{"formula": "AgBiS2", "sg": "R-3m, no. 166", "xc": "PBE", "lattice constant a [Å]": 4.047, "lattice constant c [Å]": 19.08, "density [g/cm³]": 7.011, "mean distance to the nearest neighbour [Å]": 2.811, "shortest distance between two atoms [Å]": 2.795, "expt.": "a = 4.07, c = 19.06 Å (β, matildite); AgBiS2 (matildite, P-3m1): density 6.9 g/cm³"}
{"formula": "ordered Ga0.5Al0.5", "sg": "R-3m, no. 166", "case": "(10-10) surface plane, slab thickness = 5.0 Å", "xc": "RPBE", "remark": "doubtful", "density of states within about 0.2 eV of the Fermi level [states/eV per atom]": 0.391}